First-principles data

Q: What does PBE give for the (010) face of HfO4Sn (P2_1/c) (film thickness 4.8 Å)?
A: The calculated electronic band gap is 2.41 eV.

Task: estimate the PBE result for the (100) face of O4SiTi (Cmmm) (film thickness 12.6 Å).
Answer: calculated electronic band gap 1.40 eV